Pd2AgAu3In3 (P-62m) | r²SCAN | zz component of the Au electric-field-gradient tensor in its principal axis system: 3.40 ×10²¹ V/m² | EFG asymmetry (Au): 0.35 | unsigned quadrupole coupling constant (QCC) of Au: 45.0 MHz | max. NQR freq. (Au): 23.0 MHz
Cu2MgTiS4 (I-42m), Al atom occupying a Mg lattice site, at the chemical potential limit most favorable to the defect | r2SCAN with HSE06 band edges (remark: further charges may be stable) | formation energy in the -1 charge state with the Fermi level at the valence band maximum: 2.94 eV
Zn2TiO4 (Fd-3m), electrons in the conduction band | HSE06+SOC | Seebeck coefficient α for a doping density of 1e+18/cm³ at 900 K: -879 μV K⁻¹ | Seebeck coefficient α for a doping density of 1e+19/cm³ at 900 K: -681 μV K⁻¹ | Seebeck coefficient α for a doping density of 1e+20/cm³ at 900 K: -482 μV K⁻¹ | Seebeck coefficient α for a doping density of 1e+21/cm³ at 900 K: -284 μV K⁻¹
Ga4Sb3As (I-42m), As vacancy defect | DD-RSH-CAM | (-1/+1) level relative to the valence band maximum: 0.33 eV | (-1/+1) level's depth below the conduction band minimum: 0.61 eV